First-principles data

With transition-state theory on r2SCAN+rVV10, we obtain for the reaction O-SiH2(NHtBu)* + H2O2 → O-SiH(NHtBu)(OH)* + H2O (oxidant's insertion; following O-H* + SiH2(NHtBu)2 → O-SiH2(NHtBu)* + tBuNH2; the grafted Si is bonded to one O of the surface) on α-cristobalite SiO$_2$(101) surface with 4.9 single silanol groups/nm² (in-plane supercell area of 1.63 nm²) (remark: not checked against measurements) a log10 of the pseudo-first-order rate constant (s⁻¹) for reaction of a free site with the gas at 1 Torr and 100 °C of -3.8, a log10 of the pseudo-first-order rate constant (s⁻¹) for reaction of a free site with the gas at 1 Torr and 200 °C of -2.8, a log10 of the pseudo-first-order rate constant (s⁻¹) for reaction of a free site with the gas at 1 Torr and 300 °C of -2.1, a log10 of the pseudo-first-order rate constant (s⁻¹) for reaction of a free site with the gas at 1 Torr and 400 °C of -1.6, a log10 of the first-order rate constant in s⁻¹ for barrier crossing from the adsorbed state at 100 °C of -2.4 and a log10 of the first-order rate constant in s⁻¹ for barrier crossing from the adsorbed state at 200 °C of 0.6.

With r2SCAN+rVV10, we obtain for the reaction La-O + H2 → La-H + H-O of one molecule with one La-O bond in glassy La$_2$Si$_2$O$_7$ (saddle-point configuration, typical La–O bond 2.43 Å, attacked La with 8 O, leaving O bonded to 1 Si and 2 La, angles to the bond 108° and 157°) (remark: a learned potential made the glass; other bonds change too; the attacked bond doesn't fully break) a La–O distance (attacked atom to leaving atom) of 2.66 angstrom, a La(attacked)–H(attacking, from the molecule) distance of 2.18 angstrom, an attacking hydrogen–transferred hydrogen separation of 1.32 angstrom and a d(O_leaving–H_transferred) of 1.05 angstrom.

Calculations on a Si atom (bonded to 4 Si at 2.35 to 2.37 Å; 4.1 Å from the defect's centre; 8.6 Å into the Si from the interface) at interstitial H (charge +1; 7.8 Å into the Si from the interface) in a stack of Al$_2$O$_3$ film on the Si(001) substrate with r2SCAN ΔSCF on HSE06 geometries (remark: atoms' shifts narrowly missed their lab check; one small model of the interface; the frozen core made Si's shifts 12% too large in test molecules) yield a Si 2p core-level shift (CLS) referenced to the same atom in the defect-free cell of 0.36 eV.

With r2SCAN on r2SCAN+rVV10 geometries, we obtain for the reaction Si-F + H2S → Si-SH + HF of one molecule with one Si-F bond in fluorinated silicate glass (SiOF) containing 7 at.% F (Si$_{36}$F$_8$O$_{68}$ cell) (at one 1.58 Å bond picked for a low transition state and for a low product, with the attacked Si bonded to 1 F and 3 O, and the leaving F to 1 Si) (remark: the same calculation in r2SCAN+rVV10 missed its lab check on reaction energies; the glass is a bond-switching model) a reaction energy ΔE (from the isolated molecule and bare glass, byproduct released as gas, negative if favorable) of 0.94 eV.

With B3LYP-D4/C-PCM, we obtain for INT2 for aqueous NH$_3$-assisted Si–N hydrolysis of the Si3N4 model cluster Si(NH$_2$)$_2$F-N(SiH$_3$)$_2$ (3 further explicit waters, etchant at 1 mol/L, associative path; at this point: adduct) a length of the Si–N bond to the leaving group of 1.779 angstrom, a Si–O bond distance (new bond) of 1.792 angstrom and an angle between the newly bound group and the leaving group at the reaction center of 94 deg.

Calculations on an ordered monolayer of the phosphonic acid C8H19O3P (R-PO(OH)2 → RPO3H* + ½ H2, R = octyl) on adsorbate-free Al(111) surface (coverage 3.63 molecules nm⁻², 1 per surface cell) with optB88-vdW on rev-vdW-DF2 geometries (remark: this kind of calculation missed its lab check; such changes were mostly too negative; noisy by about 0.05 eV; a thicker slab binds a little more weakly) yield a Φ$_{coated}$ − Φ$_{uncoated}$ of -1.68 eV.

With r2SCAN+rVV10, we obtain for the reaction O-TiCl3* + H2O → O-TiCl2(OH)* + HCl (co-reactant's ligand exchange; following O-H* + TiCl4 → O-TiCl3* + HCl; the grafted Ti is bonded to one O and two OH of the surface) on La$_2$O$_3$ (0001) (hexagonal, hydroxylated, 10.0 OH/nm²) (A = 1.20 nm² per surface cell) (remark: this method missed its lab check on barriers; the barrier may be largely the molecule's release from another site) an activation energy with respect to the adsorbed reactant of 0.97 eV, a saddle-point energy relative to the separated reactants of -0.02 eV, a reverse reaction barrier measured from an intermediate of 0.89 eV and an overall energy barrier including desorption (largest rise from any state to a later one) of 1.51 eV.

Calculations on an isolated 1.84 nm thick (10$\bar{1}$0) slab of Cu$_2$Al$_3$ (P$\bar{3}$m1, #164) (16-atomic-layer slab, Al termination on both surfaces, 300 K, current ∥ [1$\bar{2}$10]) with r²SCAN (remark: not checked against measurements) yield a width-normalized ballistic conductance at ΔE$_F$ = -0.2 eV of 13.2 G₀/nm, a width-normalized ballistic conductance at ΔE$_F$ = -0.1 eV of 13.5 G₀/nm, a width-normalized ballistic conductance at ΔE$_F$ = +0.1 eV of 14.3 G₀/nm and a width-normalized ballistic conductance at ΔE$_F$ = +0.2 eV of 13.7 G₀/nm.